DFT (r2SCAN) gives beryllium interstitial at the 90° Shockley partial in Si (Fd-3m) (Burgers vector 1/6⟨112⟩, line along ⟨110⟩, glide plane (111), core structure: glide set, with the single-period reconstruction, one defect per 15.4 Å of line) a nearest-neighbor distance of Be in bulk, q = +1 of 2.29 angstrom, a Löwdin atomic charge on Be in the bulk (q = +1) of 1.52 e and a Hirshfeld magnetic moment of Be in the bulk in charge state +1 of 0.21 μB.